First-principles data

formula & space group & case & theory & remark & result \\
\hline
Cu(111) with an adatom & - & reaction CuCl2* + pyridine(g) → CuCl2(py)* (py = pyridine) at the added Cu atom (originally bonded to 3 Cu), 1.37 nm² slab cell & rev-vdW-DF2//r2SCAN+rVV10 & not checked against measurements; a state may be metastable & ΔE$_{rxn}$ for the ligand-uptake step -1.08 eV \\
4H-SiC & P63mc & Ti on Si's site next to a vacancy of C, 4H polytype, charge -1, spin 1/2, on the hexagonal site of C and the quasi-cubic site of Si, about Cs symmetry, nucleus: Si with 4 C at 1.88 to 1.89 Å, 5.18 Å from the atom with the most spin, mean of 2 alike & PBEsol on HSE06 geometries & the isotropic part lacks core polarization & Fermi-contact hyperfine coupling a for silicon-29 -30.3 MHz; anisotropic part b of the silicon-29 hyperfine interaction (where A∥ = a + 2b) -3.13 MHz \\
aqueous reaction in which a water molecule, assisted by HF, cleaves the Si-Br bond of SiH$_3$-Br & - & microsolvated by 3 extra waters, 1 mol/L etchant, associative route & ωB97M-V/C-PCM//B3LYP-D4 & this method missed its lab check & G$_{rel}$ of the reactant complex (RC) at 25 °C, with the infinitely separated reactants set to zero 29.8 kJ mol⁻¹; G$_{rel}$ of the intermediate (adduct, 25 °C, separated reactants as reference) 13.5 kJ mol⁻¹; Gibbs free energy ΔG at 25 °C of the second transition state, involving cleavage of the Si–Br bond and 2 hydrogen transfers, referenced to infinitely separated reactants 19.0 kJ mol⁻¹; free energy of the product complex with respect to the isolated reactants at 25 °C -7.2 kJ mol⁻¹ \\
cubic rocksalt (B1) Al$_{0.83}$Sc$_{0.17}$N with 2.08% lutetium substitution on the cation sublattice & - & fully relaxed, single Al$_{39}$Sc$_8$LuN$_{48}$ SQS & r2SCAN+rVV10 & not checked against measurements & lattice parameter a 4.146 Å \\
Hf(OMe)4 adsorbed on bare α-MoO3(010) & - & molecularly adsorbed at 0.77 per nm² & RPBE-D3//r2SCAN+rVV10 & not checked against measurements; counts from the monomer, though the vapour can be largely dimers & adsorption energy, defined as E(adsorbate/surface) − E(surface) − E(free adsorbate) -0.33 eV \\
gas-phase dissociative electron attachment e⁻ + ZnMeI → ZnMe + I⁻ & - & - & r2SCAN-D4//ωB97X-D3(BJ) & not checked against measurements & 0 K thermochemical threshold energy 0.46 eV \\
layered hexagonal polymorph of AlN (kept unbuckled) with boron on 16.7% of all metal sites (those of one basal plane filled before the adjacent plane is started) & - & σ = 0, Al$_{40}$B$_8$N$_{48}$ supercell & r2SCAN+rVV10 & - & cell volume per cation 19.48 Å³; c/a ratio 1.394 \\
the Al adatom on Al-terminated D022 Al3Nb(110) & - & ideal cut, lowest-energy termination & PBEsol & not checked against measurements & effective energy of formation at 300 °C with respect to the bulk stoichiometric crystal 0.60 eV \\
CaMgPd & Pnma & r2SCAN structure, axes b < a < c & r2SCAN + SOC & - & ρ₀λ product along a (constant mean free path approximation) 16.8 ×10⁻¹⁶ Ω m²; ρ₀λ product along b (constant mean free path approximation) 14.7 ×10⁻¹⁶ Ω m²; product of bulk resistivity and electron mean free path for current along c, with constant mean free path 18.7 ×10⁻¹⁶ Ω m²; ρλ product (constant mean free path, from the direction-averaged conductivity) 16.6 ×10⁻¹⁶ Ω m² \\
NHNH(ads) → NHN(ads) + H(ads) on the Ru(10$\bar{1}$5) surface & - & - & optB88-vdW//rev-vdW-DF2 & not checked against measurements & ΔE of reaction with adsorbates at infinite separation -0.45 eV \\
gaseous C2H3Cl & - & name: chloroethylene & ωB97M-V//ωB97X-D3(BJ) & not checked against measurements; the ion is at best metastable & adiabatic electron affinity for forming the anion as weakly bound fragments -0.13 eV \\
amorphous SiN:H network in which H makes up 20% of the atoms (Si$_{44}$N$_{62}$H$_{26}$ cell) & - & one H2 molecule, at the critical doorway of a single cell, a ring made of 10 Si and 10 N, centred 1.68 Å from the nearest atom in the unperturbed glass structure, closest approach (H–H) of 1.94 Å & transition-state theory on r2SCAN+rVV10 & not checked against measurements; the glass is a bond-switching model; uncertain by an order of magnitude or more; a real film may be far more permeable & log10 permeability coefficient (mol m⁻¹ s⁻¹ Pa⁻¹) for that cell at 25 °C, dilute gas -22.3; log10 permeability coefficient (mol m⁻¹ s⁻¹ Pa⁻¹) for that cell at 200 °C, dilute gas -18.9; log10 permeability coefficient (mol m⁻¹ s⁻¹ Pa⁻¹) for that cell at 400 °C, dilute gas -17.1 \\
monoclinic HfO$_2$, space group P21/c, with In on 12.5% and Nb on 12.5% of cation sites & - & fully relaxed, single Hf$_{24}$In$_4$Nb$_4$O$_{64}$ SQS & r2SCAN+rVV10 & - & average clamped static dielectric constant 19.0; smallest principal component of the clamped static dielectric tensor 15.3; intermediate principal value of the clamped static dielectric tensor 20.2; highest principal component of the static clamped-strain permittivity 21.5 \\
gaseous Ti(C10H19BN)Cl3 & - & from the crystal with space group P21/c, 4 formula units per primitive cell & r2SCAN on an unrelaxed geometry taken from a crystal & - & energy of the S = 1 state relative to the S = 0 state 185 kJ/mol \\
wurtzite GaN & P63mc & P on N's site next to P on N's site, in its lowest form at each charge & DD-r2SCAN & not checked against measurements & relaxation volume in charge state 0 28.4 Å³; slope of the defect formation energy versus biaxial strain in the (001) plane (tensile positive) for charge state 0 -527 meV/%; strain derivative of the defect formation energy for uniaxial stress along [100] (tensile strain positive), charge state 0, minimum over defect orientations -181 meV/%; strain derivative of the defect formation energy for uniaxial stress along [100] (tensile strain positive), charge state 0, maximum over defect orientations -170 meV/% \\
tetragonal ZrO$_2$ (P42/nmc) with cation sites 6.25% occupied by Si and O sites 1.56% vacant, uncompensated & - & fully relaxed, single Zr$_{30}$Si$_2$O$_{63}$ SQS & r2SCAN & the same calculation in r2SCAN+rVV10 missed its lab check & energy relative to the polar orthorhombic Pca2_1 phase -32.2 meV per formula unit \\